## GeSn₃O₈ (P4̄m2, tetragonal)
PBEsol results
directional harmonic mean hole mass ⟨1/m_h*⟩⁻¹: 2.545 m_e

## Al7P2As5 (R3m), +1% biaxial strain in the (0001) plane, other dimensions held
LDA results
directional harmonic mean hole mass ⟨1/m_h*⟩⁻¹: 0.246 m_e

## layered LiCoO2 (R-3m), -1.5% biaxial strain in the (11-20) plane
AM05 results
remark: doubtful
directional harmonic mean hole mass ⟨1/m_h*⟩⁻¹: 4.036 m_e

## MgCdS₂ (R3̄m, rhombohedral), -0.75% (0001) biaxial strain
TASK results
directional harmonic mean hole mass ⟨1/m_h*⟩⁻¹: 0.776 m_e

## CsSrI₃ (cesium strontium iodide) (Pm3̄m, cubic)
PBE results
remark: doubtful
directional harmonic mean hole mass ⟨1/m_h*⟩⁻¹: 1.304 m_e

## Sr₂ScNbO₆ (I4/m, tetragonal)
PBE results
remark: doubtful
directional harmonic mean hole mass ⟨1/m_h*⟩⁻¹: 2.235 m_e

## K₂SeBr₆ (potassium hexabromoselenate(IV)) (Fm3̄m, cubic)
rSCAN results
remark: doubtful
directional harmonic mean hole mass ⟨1/m_h*⟩⁻¹: 1.069 m_e

## HfZr₃O₈ (Pmm2, orthorhombic)
PBE results
remark: doubtful
directional harmonic mean hole mass ⟨1/m_h*⟩⁻¹: 1.549 m_e

## Ga5AlP6 (C222), -2.4% biaxial strain in the (001) plane
r2SCAN results
directional harmonic mean hole mass ⟨1/m_h*⟩⁻¹: 0.255 m_e
elastic strain energy: 11.45 meV per atom
half-trace of the in-plane stress tensor (compression negative): -3.876 GPa

## Pb2ZrSnO6 (Amm2), -1% biaxial strain in the (001) plane
PBEsol results
directional harmonic mean hole mass ⟨1/m_h*⟩⁻¹: 0.612 m_e
elastic strain energy: 2.292 meV per atom
half-trace of the in-plane stress tensor (compression negative): -2.358 GPa

## InGa₃N₄ (R3m, rhombohedral)
PBE results
directional harmonic mean hole mass ⟨1/m_h*⟩⁻¹: 0.260 m_e

## ZnIn₂Se₄ (zinc indium selenide) (Ama2, orthorhombic)
PBE+D3 results
directional harmonic mean hole mass ⟨1/m_h*⟩⁻¹: 0.461 m_e